First-principles data

TASK predicts that interstitial H near the interface of pseudomorphic Si0.5Ge0.5 on Si(001) (4.2 Å into the Si0.5Ge0.5 from interface 1, bonded to 2 Si at charge +1, bonded to 1 Si at charge -1) (remark: one site in one model; shallow levels aren't counted) has an energetically favoured charge state with EF at the top of the Si0.5Ge0.5 valence band of 1 e and a stable defect charge state at EF = EC of Si0.5Ge0.5 of -1 e.